Within BEEF-vdW, a neutral As vacancy (site 1 of 2) in CdAs2 [P41212] (24-atom cell, As-rich) is found to have a defect formation energy of 1.22 eV. Within PET-MAD-S 1.6 (machine-learned potential), a neutral tellurium-on-selenium antisite defect in Y8BiTe4Se3 [No. 166] (32-atom simulation cell, with respect to the elemental phases) is found to have a defect formation energy of 1.02 eV. A neutral Pd-on-Zr antisite in ZrPdSb [Pnma] (24-atom cell, from the pure elements) was studied in DFT (LDA) (remark: doubtful: it includes the strain energy of another functional's geometry), where its defect formation energy equals 1.51 eV. A neutral strontium-on-barium antisite defect in BaSrSi (barium strontium silicide) [No. 62] (24-atom simulation cell, with respect to the elemental phases) was studied in SOGGA11 (remark: doubtful: it includes the strain energy of another functional's geometry), where its defect formation energy equals -0.07 eV. Within DFT-r2SCAN, a neutral Zn vacancy (site 1 of 2) in MgZn2Te3 [Cmc21] (24-atom cell, from the pure elements) is found to have a defect formation energy of 2.83 eV. Within PET-OMat-S (machine-learned potential), a neutral Na-on-Zr antisite in Na2MgZrSe4 [P2/m] (32-atom cell, from the pure elements) is found to have a defect formation energy of 4.42 eV. A neutral aluminum-on-indium antisite defect (site 4 of 5) in In5AlAs6 (indium aluminum arsenide) [No. 6] (24-atom simulation cell, with respect to the elemental phases) was studied in r2SCAN+D3(BJ)-ATM (remark: doubtful: it includes the strain energy of another functional's geometry), where its defect formation energy equals -0.34 eV. A neutral sulfur-on-tin antisite defect in PbSnS2 (lead tin sulfide) [No. 2] (32-atom simulation cell, with respect to the elemental phases) was studied in vdW-DF-cx (remark: doubtful: it includes the strain energy of another functional's geometry), where its defect formation energy equals 2.23 eV. A neutral H interstitial in Rb2KCoH6 [Fm-3m] (40-atom cell, from the pure elements) was studied in DFT-r2SCAN, where its defect formation energy equals 1.60 eV. Within DFT-r2SCAN, a neutral oxygen-site vacancy (site 1 of 3) in BaNbP2O8 [No. 12] (36-atom simulation cell, with respect to the elemental phases) is found to have a defect formation energy of 4.52 eV. A neutral oxygen interstitial in Cs2InCrBr6 (cesium indium chromium bromide) [No. 225] (30-atom simulation cell, with respect to the elemental phases) was studied in DFT-r2SCAN (remark: not the ground state), where its defect formation energy equals -0.66 eV. Within N12, a neutral tellurium-site vacancy (site 6 of 8) in ordered Sn0.5Ge0.5Te [No. 8] (48-atom simulation cell, with respect to the elemental phases) (remark: doubtful: it includes the strain energy of another functional's geometry) is found to have a defect formation energy of 1.97 eV.